DFT results

crystal; case; functional; remark; E_CBM - E(0/−1) [eV]; E_CBM - E(−1/−2) [eV]; E(0/−1) - E_VBM [eV]; E(−1/−2) - E_VBM [eV]
O interstitial defect in a low-density amorphous InGaZnO4 network (5.53 g cm⁻³); at a site where it rests at charge 0 as a peroxide ion, with O bonded to Zn at 1.89 Å, In at 2.10 Å, and O bonded to Ga at 1.88 Å, Zn at 2.13 Å; r2SCAN; "a learned potential made the glass; not checked against measurements, and a related check on crystals missed; a single hole may be bound too weakly; one site in one model; includes a lasting rearrangement of the glass"; 0.64; 0.80; 0.61; 0.45